Calculated properties

At the LAK on r2SCAN geometries level, an O atom (bonded to 3 In and 1 Ga at 2.07 to 2.51 Å) in amorphous In-Ga oxide (In:Ga = 3:1) (defect-free, quenched sample 8) (remark: such values missed their lab check; a learned potential made the glass) shows a quadrupole coupling C_Q of ¹⁷O of 2.59 MHz. At the HSE06+D3(BJ) level, an O vacancy near the interface of amorphous Al2O3 on monolayer WSe2 (3.8 Å into the amorphous Al2O3 from interface 2, at a site bonded to 3 Al) (remark: one site in one model; this method missed its lab check) shows an isotropic Al-27 hyperfine coupling of the atom with the most spin (charge state +1) of 562.4 MHz. At the r2SCAN+rVV10 level, a shorted FeCAP made of (001)-oriented Pca21 Hf<sub>0.5</sub>Zr<sub>0.5</sub>O<sub>2</sub> and (0001)-oriented, tungsten-terminated WN electrodes (8 cation planes in the ordered alloy film, lattice mismatch taken up by straining the NiAs-type WN, sharp-interface monodomain model, polarization relative to the cubic fluorite parent) (remark: this method missed its lab check; the electrode is strained by up to 7.2%; sensitive to spin; includes any change in the interface's bonding) shows a change in the electron barrier on polarization switching (pointing away from the electrode minus toward it) of -0.16 eV and an effective screening length of -0.013 Å. According to transition-state theory on HSE06-D3(BJ)//r2SCAN+rVV10 with a CCSD(T) cluster correction, the etch step (*N)2SiF2 + H2O(g) → (*N)SiF2(OH) + *NH (H2O breaking the Si-N back bond; once the site has reacted with 1 HF; the site also has a dative bond to *NH2) on β-Si3N4(0001) with 6.0 F and 6.0 NH per nm² (1.50 nm² cell) (remark: r2SCAN+rVV10 missed its lab check on barriers; a higher saddle may lie on the way; a lower path may exist) has a log10 of the rate of crossing the barrier in s⁻¹ (from the gas at 1 Torr, per free site, 25 °C) of -14.1, a log10 of the rate of crossing the barrier in s⁻¹ (from the gas at 1 Torr, per free site, 250 °C) of -7.5, a log10 of the rate of crossing the barrier in s⁻¹ (from the gas at 1 Torr, per free site, 600 °C) of -4.0, a log10 of the rate constant of crossing the barrier in s⁻¹ (from the adsorbed state, 25 °C) of -9.8, a log10 of the rate constant of crossing the barrier in s⁻¹ (from the adsorbed state, 250 °C) of -1.1 and a log10 of the rate constant of crossing the barrier in s⁻¹ (from the adsorbed state, 600 °C) of 3.5. According to LAK ΔSCF on r2SCAN geometries, a Zn atom (with a share of the trapped electrons; neighbours O at 1.85 and 2.19 Å; nearest metal Ga at 2.41 Å; 3.82 Å from the defect) at interstitial H (charge -1; as a hydroxyl; nearest metals Zn at 2.4 Å, Ga at 2.5 Å, Ga at 2.6 Å, Zn at 2.7 Å and Ga at 3.0 Å) in amorphous Ga-Zn oxide (Ga:Zn = 1:1) (remark: not checked against measurements; a learned potential made the glass; metals trap two of the electrons; includes a lasting rearrangement of the glass; without the cell's charged background, about 0.2 eV higher per unit of positive charge) has a core-level Zn 2p binding-energy shift (relative to its element's mean in the defect-free film) of 0.18 eV. At the DD-PBE0 on HSE06 geometries level, a Co<sub>Ga</sub> center in GaAs (charge -1, spin 3/2, about Td symmetry, nucleus: Co with 4 As at 2.42 Å, part of the defect and with the most spin) shows a net spin on the atom (in its Voronoi cell) of 2.327 electrons. At the r2SCAN+rVV10 level, the reaction Si-O + HBr → Si-Br + H-O of one molecule with one Si-O bond in amorphous SiOCN (hydrogen content 11 at.%, cell composition Si<sub>40</sub>O<sub>40</sub>N<sub>18</sub>C<sub>10</sub>H<sub>14</sub>) (at one 1.61 Å bond picked as typical, with the attacked Si bonded to 2 O, 1 N and 1 C, and the leaving O to 2 Si at an angle of 152° to the bond, with the molecule beside it, before it reacts) (remark: the glass is a bond-switching model) shows a Bader charge of the attacked Si of 3.11 e, a Bader charge of the leaving O of -1.64 e, a Bader charge of the molecule's Br of -0.18 e and a Bader charge of the transferred H of 0.20 e. At the harmonic transition-state theory on optB88-vdW//rev-vdW-DF2 level, the Co(CO)<sub>3</sub>(NO)* → Co(CO)<sub>2</sub>(NO)* + CO* step on a mixed Co/Si-terminated CoSi(100) slab carrying 5.1 co-adsorbed CH<sub>3</sub> per nm² (surface cell area 1.17 nm²) (remark: the same calculation in rev-vdW-DF2 missed its lab check on clean surfaces' barriers; the barrier may be too high, as the path starts above the reactants' lowest state; the layer rearranges into a higher form than its reference, and a lower one may exist; any barrier to entering the layer is left out; may be too fast, as any rise to the separated fragments isn't counted) shows a log10 of the reaction probability per collision from the gas (300 °C, if the layer doesn't block it) of 0.0. According to r2SCAN+rVV10, polar orthorhombic Pca2₁ HfO<sub>2</sub> with an O vacancy at the 180° domain wall on (010) (with the tetragonal pattern kept and the polar layers in register, at -1% biaxial strain across the polar axis, charge 0, defect at (0.25, 0.75, 0.25) of the non-polar parent's cell, 3-fold O site, one defect per 53 Å² of wall, wall moving with oxygen staying in its cation tetrahedron) (remark: not checked against measurements) has a barrier for the wall to step through the defect (easier direction) of 0.088 eV, a barrier for the wall to step through the defect (harder direction) of 0.088 eV, a highest overall climb for the wall to pass the defect (easier direction) of 0.283 eV, a highest overall climb for the wall to pass the defect (harder direction) of 0.283 eV and a barrier for the same area of wall without the defect of 0.213 eV. At the RPBE//rev-vdW-DF2 level, the reaction AlI3* → AlI2* + I* on Al-terminated γ-TiAl(110) precovered with 4.4 N(CH3)2 per nm² (1.37 nm² cell) (remark: the surface itself rearranges; the layer rearranges into a higher form than its reference, and a lower one may exist; the saddle has no imaginary mode on a rigid slab; the reactant is unbound in this method, so this means little) shows an activation barrier from the adsorbed reactant of 1.73 eV. According to RPBE on r2SCAN geometries, Au at an Nb site in a-Ni<sub>60</sub>Nb<sub>40</sub> (averaged over the different sites) (remark: the same calculation in r2SCAN missed its lab check; a learned potential made the glass; only 2 sites gave a value; sites were chosen for an easy hop of the host's atom) has an activation energy of the vacancy hop relative to Nb's own (barrier difference less binding) of 0.06 eV. At the r2SCAN with a full core hole level, an O atom (neighbours Zn at 1.92 Å (which has 4 O), Zn at 1.96 Å (4 O), Zn at 2.01 Å (4 O), Ga at 2.08 Å (5 O)) in low-density a-InGaZnO<sub>4</sub> (ρ = 5.53 g/cm³) (quenched structure 6, no defects, broadening of 1 eV, energy axis shifted so the ZnO peak matches experiment) (remark: such values missed their lab check; a learned potential made the glass) shows an onset of the O K-edge absorption (where the cross-section reaches 0.25 Mb) of 532.22 eV, a centroid of the O K-edge absorption (over 528 to 548 eV) of 538.85 eV, a peak energy of the O K-edge absorption (1st of 3 peaks) of 534.3 eV, a peak energy of the O K-edge absorption (2nd of 3 peaks) of 539.1 eV and a peak energy of the O K-edge absorption (3rd of 3 peaks) of 543.2 eV. At the r2SCAN with semicore states level, a Ga atom (bonded to 4 O at 1.80 to 1.94 Å) (the higher in coupling of 2 such) in non-crystalline In-Ga oxide of metal composition In:Ga = 1:5 (pristine, quenched model 5) (remark: such values missed their lab check; a learned potential made the glass) shows a quadrupole coupling C_Q of ⁷¹Ga of 24.5 MHz. At the DD-PBE0 on HSE06 geometries level, the Zn<sub>Si</sub>-Ni<sub>i</sub> associate in Si (charge 0, spin 1, about C3v symmetry, nucleus: Ni with 1 Zn at 2.30 Å and 6 Si at 2.48 to 2.59 Å, part of the defect and with the most spin) (remark: transition-metal guests' couplings missed their lab check; the ground state is unsure; the orbital term is left out, and may be large) shows an axial ⁶¹Ni hyperfine coupling b (A∥ = a + 2b) of -7.05 MHz. According to r2SCAN with a full core hole, an O atom (neighbours Zn at 1.93 Å (which has 4 O), Zn at 2.01 Å (5 O), Zn at 2.04 Å (4 O), Zn at 2.08 Å (4 O)) in non-crystalline Ga-Zn oxide of metal composition Ga:Zn = 1:5 (quenched structure 4, no defects, broadening of 1 eV, energy axis shifted so the ZnO peak matches experiment) (remark: not checked against measurements; a learned potential made the glass) has a peak cross-section of the O K-edge absorption (1st of 2 peaks) of 1.00 Mb and a peak cross-section of the O K-edge absorption (2nd of 2 peaks) of 0.70 Mb. At the one-shot HSE06 on r2SCAN+rVV10 orbitals and geometries level, an unsupported 8-cation-layer Hf<sub>0.5</sub>Zr<sub>0.5</sub>O<sub>2</sub> (112) slab cleaved from the tetragonal P42/nmc phase (indices for lattice parameters 3.6, 3.6 and 5.2 Å, cation planes alternately Hf and Zr, ε<sub>biaxial</sub> = -1.5%, pristine surfaces) (remark: not checked against measurements; the k-mesh can miss a band edge) shows an ionisation energy (mean of both faces) of 7.06 eV and an electron affinity (mean of both faces) of 2.04 eV. At the DFT-r2SCAN level, a germanium dangling bond back-bonded to three O atoms with an F atom added, near the interface of GeO<sub>2</sub> on germanium(110) (2.0 Å from interface 2 on the amorphous GeO<sub>2</sub> side) (remark: one site in one model; the site was built around H, so may be tight; a lower structure may be missing; not checked against measurements) shows a binding energy (positive if bound) relative to a free F atom (charge 0 before and after) of 5.12 eV, a binding energy (positive if bound) relative to a free F atom (Fermi level at the VBM of Ge) of 5.12 eV, a binding energy (positive if bound) relative to a free F atom (Fermi level at mid-gap of Ge) of 5.12 eV and a binding energy (positive if bound) relative to a free F atom (Fermi level at the CBM of Ge) of 5.12 eV. According to B3LYP-D4/C-PCM, the second reaction intermediate (IM2) in the aqueous-phase Ga–Sb scission of the GaSb model cluster GaCl<sub>2</sub>(H<sub>2</sub>O)-SbH<sub>2</sub> by H<sub>3</sub>PO<sub>4</sub> (3 further explicit waters, etchant at 1 mol/L, a path on which the metal first binds the new group; at this point: with the bond whole and a new group other than water on the metal) has a Ga-Sb distance (bond to the leaving group) of 2.644 Å. At the DFT-r2SCAN level, an O atom (bonded to 3 In; 3.84 Å from the defect) at interstitial H (charge -1; as H on metal; nearest metals Zn at 1.7 Å, In at 1.9 Å, In at 2.7 Å, In at 3.1 Å and In at 3.2 Å) in amorphous In-Zn oxide (In:Zn = 2:1) (remark: such values missed their lab check; a learned potential made the glass; usually not the lowest form at this charge) shows a quadrupole coupling C_Q of ¹⁷O of 5.07 MHz and a field-gradient asymmetry η of 0.40. At the RPBE level, hexagonal VSi<sub>2</sub> in P6<sub>2</sub>22, no. 180 (C40 structure, uniaxial tension along [2-1-10], all other stress components relaxed) shows a true tensile stress (at 15% tensile strain) of 26.8 GPa, a true tensile stress (at 17.5% tensile strain) of 27.5 GPa, a true tensile stress (at 20% tensile strain) of 27.5 GPa and a true tensile stress (at 22.5% tensile strain) of 26.9 GPa. At the DFT-r2SCAN level, an O vacancy near the interface of HfSiO4 on Si(001) (2.7 Å into the amorphous HfSiO4 from interface 1, the upper (001) face of Si against HfSiO4, total charge 0, reaction: the O vacancy + H2 → 2 H on its cations) (remark: one path at one site in one model; the end differs between HSE06 and r2SCAN; not checked against measurements) shows an energy of the final state relative to the neutral site alone and H2 in the gas of -0.36 eV. At the DFT-r2SCAN level, the Al<sub>Si</sub>-S<sub>O</sub> associate in quartz (SiO<sub>2</sub>) in P3<sub>2</sub>21, no. 154 (lowest-energy structure taken separately for each charge) (remark: not checked against measurements) shows a lowest principal value of the elastic dipole (positive if it expands the crystal) (charge -1, Fermi level at the valence band top) of 3.6 eV, a middle principal value of the elastic dipole (positive if it expands the crystal) (charge -1, Fermi level at the valence band top) of 5.5 eV and a highest principal value of the elastic dipole (positive if it expands the crystal) (charge -1, Fermi level at the valence band top) of 12.1 eV. At the r2SCAN+rVV10 level, a C atom (bonded to 3 H and C) of intact adsorbed HNEtMe on clean (111) surface of iridium (adsorbate coverage of 0.98 per nm²) shows a shortest bond length C-H of 1.09 Å, a longest bond length C-H of 1.10 Å, a bond length C-C of 1.51 Å and a height above the adsorbate-free surface's top heavy atom of 3.3 Å. At the PBE0-D3(BJ) on r2SCAN+rVV10 geometries level, the reaction C-C + HBr → C-Br + H-C of one molecule with one C-C bond in a-C:H with a hydrogen content of 36 at.% (simulation cell C<sub>96</sub>H<sub>54</sub>) (at one 1.58 Å bond picked for a low transition state, with the attacked C bonded to 4 C, and the leaving C to 1 H and 2 C at angles of 110° and 125° to the bond) (remark: the glass is a bond-switching model; the molecule is no longer intact at the start) shows a computed gap of the cell at Γ (with the molecule beside it, before it reacts) of 2.34 eV. At the r2SCAN+rVV10 level, the reaction S-S + HBr → S-Br + H-S of one molecule with one S-S bond in non-crystalline GeS<sub>2</sub> (representative 2.06 Å S–S bond, attacked S with 1 S + 1 Ge neighbours, leaving S with 1 S + 1 Ge at 102° to the bond) (remark: this method missed its lab check on reaction energies; a learned potential made the glass) shows a reaction energy (from the free gas and the empty glass, negative if favourable) of 0.29 eV. At the DD-PBE0 on HSE06 geometries level, the Si<sub>B</sub>-V<sub>N</sub> associate in cubic BN in F-43m, no. 216 (charge -1, spin 1/2, about C1 symmetry, nucleus: B with 3 N at 1.54 to 1.61 Å and 1 Si at 2.02 Å, 2.7 Å from the atom with the most spin) shows an isotropic ¹¹B hyperfine coupling a of 54.4 MHz, an axial ¹¹B hyperfine coupling b (A∥ = a + 2b) of 7.63 MHz, a quadrupole coupling eQVzz/h of ¹¹B of -1.99 MHz and a net spin on the atom (in its Voronoi cell) of 0.094 electrons. At the RPBE level, Ti substituting for Ni at the coincidence interface of NiAl(110) with N-terminated wurtzite AlN(000-1) (one solute atom per 0.93 nm², matched at 8:11 surface cells, rotated by 12.4°, AlN strained by 3.7% and -2.7%) (remark: not checked against measurements; an idealized interface, with no sites tried inside the AlN) shows a segregation energy from a substitutional site in bulk NiAl (negative if bound) (most stable site) of -1.86 eV. At the rev-vdW-DF2 level, AlH2(dmap) adsorbed on Al-terminated Ni2Al3(10-11) (dmap: 1-dimethylamino-2-propoxide) (remark: this method missed its lab check on binding energies) shows a harmonic free energy of adsorption at 10 Pa (200 °C) of -1.03 eV, a harmonic free energy of adsorption at 10 Pa (300 °C) of -0.73 eV and a harmonic free energy of adsorption at 10 Pa (400 °C) of -0.43 eV. At the DD-PBE0 on HSE06 geometries level, a W<sub>i</sub> center in zincblende Si<sub>0.5</sub>Ge<sub>0.5</sub> (an ordered alloy, charge +1, spin 1/2, about C3v symmetry, nucleus: Si with 4 Ge at 2.40 to 2.51 Å and 1 W at 2.44 Å, 2.44 Å from the atom with the most spin, mean of 3 alike) (remark: sensitive to the k-mesh; the isotropic part lacks core polarization) shows an isotropic ²⁹Si hyperfine coupling a of 2.15 MHz and an axial ²⁹Si hyperfine coupling b (A∥ = a + 2b) of -1.35 MHz. According to r2SCAN+rVV10, 2D NbOFCl of NbOI<sub>2</sub> type with alternating Cl–F bridge order and metal pairing across Cl (uniform polarization reversal at fixed lattice) (remark: not checked against measurements) has a switching barrier of 10.35 meV per 8-atom cell. According to r2SCAN+rVV10, a neutral Te atom on Si's site in adsorbate-free Si(001)-(2×1) strained biaxially by −1.5% in the surface plane (2.29 nm² surface cell) (remark: its electronic state is in doubt) has a mean length of the Te atom's bonds to the host (in the fourth atomic layer (between the dimer rows)) of 2.65 Å. According to DFT-PBEsol, N diffusion along the Σ5 (001) twist grain boundary in fcc Rh (remark: the same calculation in r2SCAN missed its lab check) has an activation energy including any defect formation (along [310]) of 1.21 eV, an activation energy including any defect formation (along [-130]) of 1.09 eV, an activation energy in the easiest direction minus the bulk's of -0.30 eV and an activation energy in the easiest direction minus the bulk's, plus the segregation energy of -1.26 eV.